At the PBEsol ΔSCF on r2SCAN+rVV10 geometries level, a C atom (bonded to 3 H and C; one of 3 alike) of intact adsorbed tBuOH on amorphous HfO2 with 6.7 OH groups/nm² (θ = 0.84 nm⁻²) (remark: not checked against measurements; one small patch, and a learned potential made the glass) shows a core-level C 1s binding-energy shift (relative to C bonded to 3 H and C in gaseous tBuOH) of -0.83 eV.